Simulation summary

α-PbO2-type TiO2 with 2 In for Ti and 2 Ta for Ti in 8 formula units, lowest arrangement found, stress-free by LDA (remark: the same calculation in r2SCAN+rVV10 missed its lab check; these methods wrongly put other TiO2 phases below rutile; the α-PbO2-type cell's phonons weren't tested) -> relative phase energy E − E(rutile) -98.3 meV per formula unit
amorphous mixed oxide of indium, gallium and zinc in the atomic proportions 2:3:1, O atom (neighbours Ga at 1.83 Å (which has 3 O), Ga at 1.88 Å (5 O), In at 2.13 Å (5 O); 3.09 Å from the defect) at an O vacancy (charge +1; the missing O was bonded to 2 Ga and 1 Zn; nearest metals Ga at 1.8 Å, Zn at 2.0 Å, In at 2.5 Å, Ga at 3.0 Å and Zn at 3.2 Å) by LAK on r²SCAN geometries (remark: not checked against measurements; a learned potential made the glass; it may ionize in a larger cell; this form is never the stable one in HSE06) -> A_iso(¹⁷O) -60.9 MHz, smallest-magnitude principal component of the oxygen-17 hyperfine interaction -54.0 MHz, principal value of A(¹⁷O) with the second-largest magnitude -54.6 MHz, ¹⁷O hyperfine coupling A_zz (largest-magnitude principal value) -74.2 MHz
decomposition SiH2F2* → SiH2F* + F* over MnP-structured RhSi (011), Si termination, axes b < a < c by rev-vdW-DF2 (remark: not checked against measurements) -> reaction energy with each species adsorbed separately -0.91 eV
the reaction AlH3(N(CH3)3)* → AlH2(N(CH3)3)* + H* on Al/Ni-terminated NiAl(110) precovered with 6.4 Cl per nm², 0.94 nm² cell by rev-vdW-DF2 (remark: the layer rearranges into a higher form than its reference, and a lower one may exist; the search may have missed a lower arrangement of the layer) -> stretched Al-H bond length in the TS geometry (bond breaking) 2.60 Å, ν‡ (magnitude of the imaginary frequency, fixed slab) 423 1/cm, net Bader charge of the adsorbate at the transition state 0.47 e, E_ZPE(TS) − E_ZPE(IS) -0.08 eV
calcium fluoride [Fm-3m, No. 225], fluorite phase, (001)[110] shear deformation with the remaining strain components free to relax by r2SCAN (remark: past the first instability in r2SCAN) -> ε_⊥ (normal to the slip plane) at shear strain γ = 21% 0.9 %, ε_⊥ (normal to the slip plane) at shear strain γ = 24.5% 1.3 %, ε_⊥ (normal to the slip plane) at shear strain γ = 26.1% 1.7 %, ε_⊥ (normal to the slip plane) at shear strain γ = 28% 2.1 %, ε_⊥ (normal to the slip plane) at shear strain γ = 31.5% 3.0 %
the gas-phase dissociative electron attachment e⁻ + B2Cl4 → BCl2BCl + Cl⁻, parent molecule: diboron tetrachloride by PBE0-D3(BJ)//ωB97X-D3(BJ) (remark: not checked against measurements) -> thermodynamic threshold energy at 0 K 1.12 eV
tetragonal (P42/nmc) ZrO2 with Ga on 6.25% of the cation sites and compensating vacancies on 1.56% of the O sites, clamped to the polar phase's (001) plane at 0% biaxial strain, in its own lowest orientation, one quasi-random Zr30Ga2O63 cell by r2SCAN (remark: not checked against measurements) -> shortest pseudocubic lattice parameter 5.062 Å, intermediate pseudocubic lattice parameter 5.081 Å, longest pseudocubic axis 5.281 Å
otherwise hydrogen-covered (0001) face of 4H-SiC with bilayer steps, reaction SiH2(g) → SiH2* (addition to dangling bonds; the Si atom bridges the two sites) at an atom of a step's edge and the lower terrace's nearest (bare C and bare Si), 2.62 nm² supercell by rev-vdW-DF2//r²SCAN+rVV10 (remark: not checked against measurements; a structure isn't fully relaxed) -> reaction energy relative to the separated reactants -5.17 eV
neutral loss of CO on electron ionization of gaseous Ni(CO)(N2) (products: Ni(N2)⁺ + CO + 2 e⁻) by ωB97M-V//ωB97X-D3(BJ) (remark: not checked against measurements; unsure, as CCSD(T) disagrees) -> thermodynamic threshold energy at 0 K 8.70 eV
wurtzite AlN with 8.33% Y on the cation sublattice, the Y atoms filling neighboring basal planes in turn, fully relaxed Al44Y4N48 supercell by r²SCAN+rVV10 -> crystal volume per cation-sublattice site 21.83 Å^3, unit-cell c/a ratio 1.599, ⟨u⟩ 0.3821
product complex for Al(CH3)3 + Si(OH)(OSiH3)3 → Al(CH3)2(OH) + Si(CH3)(OSiH3)3 in the gas phase, singlet; second reactant: a molecular model of a lone silanol; surface modeled: silica by ωB97M-V//ωB97X-D3(BJ) (remark: not checked against measurements) -> enthalpy change from the free reactants at 298 K -123.1 kJ mol⁻¹
an antiparallel bilayer of SnSe2 on GaSe in AbbA CbA stacking, sites lettered from the bottom, anions in capitals, strained to a common lattice by r²SCAN+rVV10 (remark: not checked against measurements) -> relative stacking energy (AbbA BaC set to zero) -2.64 meV per unit cell, vdW gap d_vdW (atomic plane to atomic plane) 3.205 Å, electrostatic potential jump from the vacuum below to the vacuum above -45.8 mV, rigid-layer shear mode frequency 14.3 1/cm, interlayer breathing frequency ω_LB in the rigid-layer model 24.9 1/cm, net number of electrons transferred per unit area from the lower layer to the upper layer 1.41 ×10¹² cm⁻²
monoclinic hafnium oxide [P21/c, No. 14], Mo in an interstitial position (Mo_i), net magnetization 1 μB (q = -1), 0 μB (q = -2) by HSE06 (remark: such energies were too low in their lab check) -> vertical photoionisation energy for electron release from charge state -2 1.34 eV
electron-induced heterolytic cleavage SiFClI2 → SiFI2⁺ + Cl⁻ in the gas phase by PBE0-D3(BJ)//ωB97X-D3(BJ) (remark: not checked against measurements) -> thermodynamic threshold energy at 0 K 8.55 eV
hydroxylated monoclinic ZrO2(-111), with 4.5 bridging OH per nm², surface O atom (bonded to 3 Zr, and to Zr of the adsorbate; 0.9 Å below the adsorbate-free surface's top heavy atom) beside the adsorbed product of the step O-H* + Zr(NMe2)4 → O-Zr(NMe2)3* + HNMe2, coverage 0.75 per nm² by r²SCAN ΔSCF on r²SCAN+rVV10 geometries (remark: its lab check passed, but had no case like this; the product may have lower forms) -> E_B(O 1s) (adsorbate-free surface E_vac = 0, calibrated to one experimental line) 534.57 eV, O 1s binding energy shift relative to the substrate peak -0.09 eV, initial-state contribution to the substrate-referenced oxygen 1s binding-energy shift -0.02 eV, final-state (screening) contribution to the O 1s binding energy shift from the substrate line -0.07 eV
removal of one neutral chlorine atom from gaseous TaH2Cl⁻ to leave TaH2⁻ by ωB97M-V//ωB97X-D3(BJ) (remark: not checked against measurements; a ground state's spin is unsure) -> D(0 K) 5.39 eV
clean α-Al2O3(0001) surface, N atom (bonded to H and 2 C) of intact adsorbed pyrrole, adsorbed at a surface density of 0.73 × 10¹⁴ per cm² by PBEsol ΔSCF on r²SCAN+rVV10 geometries -> E_B(N 1s) (adsorbate-free surface E_vac = 0, calibrated to one experimental line) 405.90 eV
methylated amorphous SiO2 (a model of SiOCH), with 2.8 Si-CH3 and 1.4 OH per nm², reaction Ru(tmm)(CO)3 → Ru(tmm)(CO)2* + CO (Ru(tmm)(CO)3 = tricarbonyl(trimethylenemethane)ruthenium) at a full inhibitor layer of (dimethylamino)trimethylsilane (bound by SiMe3(NMe2) + H* → SiC3H9* + C2H7N; 0.7 per nm²), 1.45 nm² cell, gas at 10 Pa by transition-state theory on r²SCAN+rVV10 (remark: not checked against measurements; one patch of a glass that a learned potential made; the slab may have a lower form; with estimated vibrations) -> Arrhenius parameter E_a for the rate constant from the adsorbed state at 250 °C 1.86 eV, log10 of the pre-exponential factor for the reaction from the adsorbed state in s⁻¹ at 250 °C 13.1, log10 of the rate constant from the adsorbed state in s⁻¹ at 250 °C -4.9, log10 of the back-reaction rate constant in s⁻¹ at 250 °C 10.9, Arrhenius activation energy for desorption of the gaseous product at 250 °C 0.19 eV, log10 of the pre-exponential of the product desorption step in s⁻¹ at 250 °C 14.0
magnesium oxide [Fm-3m, No. 225], knocked-on magnesium atom, E_PKA = 56.3 eV, single run, coordination 6 O, 184-atom box, 0 K, recoil angle ≈3° to [211] and 37° to a PKA-to-neighbor bond vector, impact parameter b = 1.1 Å for O 3.5 Å ahead by r²SCAN molecular dynamics -> PKA displacement at t = 3.19 fs 0.67 Å, PKA displacement at t = 4.81 fs 0.99 Å, PKA displacement at t = 7.05 fs 1.42 Å, PKA displacement at t = 10.08 fs 1.94 Å, PKA displacement at t = 15.51 fs 2.70 Å, PKA displacement at t = 22.87 fs 3.10 Å
clean Al(111) surface, C atom (in C2H6In; bonded to 3 H and In; one of 2 alike) of reacted InMe3 (split into C2H6In (on Al) and CH3 (on Al)), adsorbed at a surface density of 0.91 × 10¹⁴ per cm² by r²SCAN+rVV10 (remark: other products may be lower) -> bonded C–H distance 1.09 Å, bonded C–In distance 2.19 Å, vertical offset Δz from the highest non-H atom of the pre-adsorption surface 3.7 Å
neutral loss of SiH3 on electron ionization of gaseous Sn(SiH3)2 (products: Sn(SiH3)⁺ + SiH3 + 2 e⁻) by PBE0-D3(BJ)//ωB97X-D3(BJ) (remark: not checked against measurements) -> thermodynamic threshold energy at 0 K 9.36 eV
H3O⁺-mediated Si–O bond hydrolysis in SiF3–OSi(OSiH3)3 (SiO2 cluster model) in aqueous solution, 3 additional explicit H₂O, etchant at 1 mol L⁻¹, associative reaction path by ωB97M-V/C-PCM//B3LYP-D4 (remark: this method missed its lab check; in ωB97M-V/SMD it lies below a neighboring minimum, so is no barrier from that side; probably too high, as the hydronium must stay beside the bond) -> ΔG of TS2 vs. separated reactants (H transfer, 25 °C) 80.5 kJ mol⁻¹
titanium disilicide [Fddd, No. 70], Ge randomly substituted for Si, defect-to-lattice-site ratio 6.2:100, corresponding to 9% of the silicon positions by PBEsol -> crystal density 4.45 g/cm³, volume change relative to the perfect crystal with the same number of lattice sites (uncertainty at least 0.5 percentage points) 1.4 %
electron-induced heterolytic cleavage ZnFBr → ZnF⁺ + Br⁻ in the gas phase by B2GP-PLYP-D3(BJ)//ωB97X-D3(BJ) (remark: not checked against measurements) -> thermodynamic threshold energy at 0 K 9.99 eV